DFT results

| formula | space group | method | volumetric mass density [g/cm^3] | mean NN distance [Å] | unit-cell parameter a [Å] | c-axis length [Å] | avg. NN distance at the Ga site (4 neighbors) [Å] |
|---|---|---|---|---|---|---|---|
| Ga4PAsSb2 | P3m1 | DFT-PBEsol | 5.240 | 2.487 | 4.118 | 13.56 | 2.532 |